Calculated properties

According to SCAN, BaHfSb2O8 in P-3m1 has a ΔH_f of -2.27 eV/atom.
At the DFT-PBEsol level, Fe4Pt3Pd in Pmmm shows a ΔH_f of -0.16 eV/atom.
According to WC, ScPdGa in P63/mmc (remark: doubtful: it includes the strain energy of another functional's geometry) has a ΔH_f of -0.87 eV/atom.
At the DFT-PBEsol level, Zr2FeAl3 in P63/mmc (remark: not the ground state) shows a ΔH_f of -0.48 eV/atom.
According to DFT (LDA), UPt4B in P6/mmm (remark: doubtful: it includes the strain energy of another functional's geometry) has a ΔH_f of -0.42 eV/atom.
At the DFT-HSE06 level, Y3NiIn5 in P-62m shows a ΔH_f of -0.61 eV/atom.
At the DFT-HSE06 level, Hf2Au4Cd3 in P-3m1 shows a ΔH_f of -0.32 eV/atom.
According to DFT-HSE06, BiTlF6 in R-3 (remark: doubtful: it includes the strain energy of another functional's geometry) has a ΔH_f of -2.14 eV/atom.
At the MACE-MPA-0 (machine-learned potential) level, MnFe2B4 in Immm shows a ΔH_f of -0.39 eV/atom.
According to DFT-PBEsol, Hf2TiWNi2Si6 in Cm has a ΔH_f of -0.52 eV/atom.
According to SevenNet-0 (machine-learned potential), Ca2CuF8 in C2/m has a ΔH_f of -2.61 eV/atom.
At the DFT-r2SCAN level, Cd3Se2Te in P2/m shows a ΔH_f of -0.54 eV/atom.
According to PET-OMat-S (machine-learned potential), Ti4ZrSiN2 in P-6m2 has a ΔH_f of -1.10 eV/atom.
According to PET-OMAD-S (machine-learned potential), MgZn3Se4 in Cc has a ΔH_f of -0.80 eV/atom.
According to DFT-r2SCAN, TaAsS in P4/nmm has a ΔH_f of -0.31 eV/atom.
At the DFT-HSE06 level, Ir3PtPd3Al in C2/c (remark: doubtful: it includes the strain energy of another functional's geometry) shows a ΔH_f of -0.18 eV/atom.
At the DFT-HSE06 level, WAlO4 in Pmmm (remark: doubtful: it includes the strain energy of another functional's geometry) shows a ΔH_f of -2.27 eV/atom.
According to RPA@PBEsol, HfPdMn in I4mm (remark: not the ground state; doubtful: it includes the strain energy of another functional's geometry) has a ΔH_f of -0.41 eV/atom.
At the DFT-r2SCAN level, Sc4GaN5 in I4/m shows a ΔH_f of -1.77 eV/atom.
At the DFT-PBEsol level, InAlSe2 in C2/c shows a ΔH_f of -0.64 eV/atom.
At the rev-vdW-DF2 level, MoPt2S6 in C2/m shows a ΔH_f of -0.46 eV/atom.
At the MS1 level, KScTe2 in R-3m shows a ΔH_f of -1.36 eV/atom.
At the MACE-MPA-0+D3(BJ) (machine-learned potential) level, Mg3Ga3Si2SbO14 in P321 shows a ΔH_f of -2.46 eV/atom.
According to DFT-PBEsol, CaGaAlSe2TeS in P1 has a ΔH_f of -0.99 eV/atom.